Computed values

crystal  symmetry  method  result  experiment
CoRh2Au  I-4m2  r2SCAN meta-GGA  density 13.46 g/cm³; mean distance to the nearest neighbour 2.697 Å; lattice constant a 3.815 Å; lattice constant c 7.831 Å; mean distance from the Au site to its 12 nearest neighbours 2.721 Å  -
Ba2GaTaO6  P4/mmm  r2SCAN meta-GGA  density 7.754 g/cm³; mean distance to the nearest neighbour 2.144 Å; lattice constant a 4.026 Å; lattice constant c 8.210 Å; mean distance from the Ga site to its 6 nearest neighbours 2.055 Å  -
Mg3SiO  Pm-3m  r2SCAN meta-GGA  density 2.652 g/cm³; mean distance to the nearest neighbour 2.265 Å; lattice constant a 4.184 Å; mean distance from the Si site to its 12 nearest neighbours 2.959 Å  -
Ba3GeO  Imma  r2SCAN meta-GGA  density 5.362 g/cm³; mean distance to the nearest neighbour 2.838 Å; lattice constant a 7.578 Å; lattice constant b 10.80 Å; lattice constant c 7.579 Å; mean distance from the Ge site to its 5 nearest neighbours 3.419 Å  -
Li3AgBr2  I4/mmm  HSE06 hybrid DFT  density 3.806 g/cm³; mean distance to the nearest neighbour 2.692 Å; lattice constant a 3.841 Å; lattice constant c 17.06 Å; mean distance from the Li site to its 6 nearest neighbours 2.760 Å  -
Hg3Be5S5Se3  P3m1  r2SCAN meta-GGA  density 5.611 g/cm³; mean distance to the nearest neighbour 2.234 Å; lattice constant a 3.719 Å; lattice constant c 25.79 Å; mean distance from the Be site to its 4 nearest neighbours 2.218 Å  -
rhombohedral graphite (carbon)  R-3m  r2SCAN+rVV10  density 2.283 g/cm³; mean distance to the nearest neighbour 1.419 Å; lattice constant a 2.457 Å; lattice constant c 10.02 Å; shortest distance from C to another atom 1.419 Å  a = 2.46 Å (3R graphite); C (phase not stated): density 2266 kg/m³
NaTe  P-1  r2SCAN meta-GGA  density 3.511 g/cm³; mean distance to the nearest neighbour 2.991 Å; lattice constant a 5.226 Å; lattice constant b 5.456 Å; lattice constant c 6.182 Å; mean distance from the Te site to its first shell of neighbours 2.852 Å  -